{"compound": "CuAl2-type AgIn2", "system": "biaxial ε_∥ = -2%, (001) plane", "method": "DFT-HSE06", "lowest zone-centre optic mode frequency (negative when imaginary) [cm^-1]": 49.82}
{"compound": "Pb4CdS3Se2", "space_group": "I4mm, #107", "system": "(110)-plane biaxial strain: +2.25%, cell clamped out of plane", "method": "MACE-MPA-0 (machine-learned potential)", "lowest zone-centre optic mode frequency (negative when imaginary) [cm^-1]": -65.47}